{"compound": "α-quartz SiO2(0001) with 9.7 geminal silanols per nm²", "system": "band of the O-H stretch of hydrogen-bonded OH bonded to Si (the higher in wavenumber of 2 such; one mode per cell) at the reacting site before the step O-H* + SiMe3(NMe2) → O-SiMe3* + HNMe2, 1.4 nm² cell", "method": "GGA-PBEsol", "remark": "not checked against measurements", "IR band intensity per simulation cell (electric field along the surface normal) [km/mol]": 0.0}